Computed values

- Zr2CoCuGe2 in P3m1: r2SCAN orbital-resolved DOS at E_F for Zr 4d (eV⁻¹ per Zr atom) 0.14, orbital-resolved DOS at E_F for Co 3d (eV⁻¹ per Co atom) 0.25, orbital-resolved DOS at E_F for Cu 3d (eV⁻¹ per Cu atom) 0.015, orbital-resolved DOS at E_F for Ge 4s (eV⁻¹ per Ge atom) 0.002, orbital-resolved DOS at E_F for Ge 4p (eV⁻¹ per Ge atom) 0.033
- MnCu₄Zn₃ in R-3m: r2SCAN orbital-resolved DOS at E_F for Mn 3d (eV⁻¹ per Mn atom) 0.62, orbital-resolved DOS at E_F for Cu 3d (eV⁻¹ per Cu atom) 0.084, orbital-resolved DOS at E_F for Zn 3d (eV⁻¹ per Zn atom) 0.009
- Ca₂PdBi₂ in C2/m: r²SCAN+rVV10 orbital-resolved DOS at E_F for Ca 3d (eV⁻¹ per Ca atom) 0.22, orbital-resolved DOS at E_F for Pd 4d (eV⁻¹ per Pd atom) 0.26, orbital-resolved DOS at E_F for Bi 6s (eV⁻¹ per Bi atom) 0.026, orbital-resolved DOS at E_F for Bi 6p (eV⁻¹ per Bi atom) 0.50
- La4SbSe3 in Cmmm: r²SCAN+rVV10 orbital-resolved DOS at E_F for La 5d (eV⁻¹ per La atom) 0.69, orbital-resolved DOS at E_F for La 4f (eV⁻¹ per La atom) 0.16, orbital-resolved DOS at E_F for Sb 5s (eV⁻¹ per Sb atom) 0.001, orbital-resolved DOS at E_F for Sb 5p (eV⁻¹ per Sb atom) 0.11, orbital-resolved DOS at E_F for Se 4p (eV⁻¹ per Se atom) 0.053
- LaNbB₄ in P6/mmm: r2SCAN orbital-resolved DOS at E_F for La 5d (eV⁻¹ per La atom) 0.30, orbital-resolved DOS at E_F for La 4f (eV⁻¹ per La atom) 0.091, orbital-resolved DOS at E_F for Nb 4d (eV⁻¹ per Nb atom) 0.32, orbital-resolved DOS at E_F for B 2p (eV⁻¹ per B atom) 0.048
- La₅Fe₂Ag in I4/mcm: r2SCAN orbital-resolved DOS at E_F for La 5d (eV⁻¹ per La atom) 1.00, orbital-resolved DOS at E_F for La 4f (eV⁻¹ per La atom) 0.11, orbital-resolved DOS at E_F for Fe 3d (eV⁻¹ per Fe atom) 0.66, orbital-resolved DOS at E_F for Ag 4d (eV⁻¹ per Ag atom) 0.040
- ScInSn in Cmcm: r2SCAN orbital-resolved DOS at E_F for Sc 3d (eV⁻¹ per Sc atom) 0.91, orbital-resolved DOS at E_F for In 5s (eV⁻¹ per In atom) 0.055, orbital-resolved DOS at E_F for In 5p (eV⁻¹ per In atom) 0.30, orbital-resolved DOS at E_F for Sn 5s (eV⁻¹ per Sn atom) 0.032, orbital-resolved DOS at E_F for Sn 5p (eV⁻¹ per Sn atom) 0.20
- MgCuSn in P6₃mc: r2SCAN orbital-resolved DOS at E_F for Cu 3d (eV⁻¹ per Cu atom) 0.13, orbital-resolved DOS at E_F for Sn 5s (eV⁻¹ per Sn atom) 0.031, orbital-resolved DOS at E_F for Sn 5p (eV⁻¹ per Sn atom) 0.97
- SrGa in Pnma: r2SCAN orbital-resolved DOS at E_F for Sr 4d (eV⁻¹ per Sr atom) 0.60, orbital-resolved DOS at E_F for Ga 4s (eV⁻¹ per Ga atom) 0.018, orbital-resolved DOS at E_F for Ga 4p (eV⁻¹ per Ga atom) 0.76
- Sn₂SbSe in P4/mmm: r²SCAN+rVV10 orbital-resolved DOS at E_F for Sn 5s (eV⁻¹ per Sn atom) 0.14, orbital-resolved DOS at E_F for Sn 5p (eV⁻¹ per Sn atom) 0.26, orbital-resolved DOS at E_F for Sb 5s (eV⁻¹ per Sb atom) 0.043, orbital-resolved DOS at E_F for Sb 5p (eV⁻¹ per Sb atom) 0.49, orbital-resolved DOS at E_F for Se 4p (eV⁻¹ per Se atom) 0.18
- Sr₂MgNi₃As₄ in P-4m2: r2SCAN orbital-resolved DOS at E_F for Sr 4d (eV⁻¹ per Sr atom) 0.16, orbital-resolved DOS at E_F for Ni 3d (eV⁻¹ per Ni atom) 0.68, orbital-resolved DOS at E_F for As 4s (eV⁻¹ per As atom) 0.022, orbital-resolved DOS at E_F for As 4p (eV⁻¹ per As atom) 0.33
- PtTeCl in P4₂/mmc: r²SCAN+rVV10 orbital-resolved DOS at E_F for Pt 5d (eV⁻¹ per Pt atom) 0.26, orbital-resolved DOS at E_F for Te 5s (eV⁻¹ per Te atom) 0.007, orbital-resolved DOS at E_F for Te 5p (eV⁻¹ per Te atom) 0.36, orbital-resolved DOS at E_F for Cl 3p (eV⁻¹ per Cl atom) 0.086
- Y₄ScSe₅ in I4/m: r2SCAN orbital-resolved DOS at E_F for Y 4d (eV⁻¹ per Y atom) 0.78, orbital-resolved DOS at E_F for Sc 3d (eV⁻¹ per Sc atom) 1.25, orbital-resolved DOS at E_F for Se 4p (eV⁻¹ per Se atom) 0.074
- FeTi₄S₈ in C2/m: r2SCAN orbital-resolved DOS at E_F for Fe 3d (eV⁻¹ per Fe atom) 1.39, orbital-resolved DOS at E_F for Ti 3d (eV⁻¹ per Ti atom) 0.86, orbital-resolved DOS at E_F for S 3p (eV⁻¹ per S atom) 0.082
- Ni₂Cu₂Zn₃ in Cmmm: r2SCAN orbital-resolved DOS at E_F for Ni 3d (eV⁻¹ per Ni atom) 0.46, orbital-resolved DOS at E_F for Cu 3d (eV⁻¹ per Cu atom) 0.073, orbital-resolved DOS at E_F for Zn 3d (eV⁻¹ per Zn atom) 0.010
- La₄PdN in C2/c: r2SCAN orbital-resolved DOS at E_F for La 5d (eV⁻¹ per La atom) 1.11, orbital-resolved DOS at E_F for La 4f (eV⁻¹ per La atom) 0.11, orbital-resolved DOS at E_F for Pd 4d (eV⁻¹ per Pd atom) 0.18, orbital-resolved DOS at E_F for N 2p (eV⁻¹ per N atom) 0.12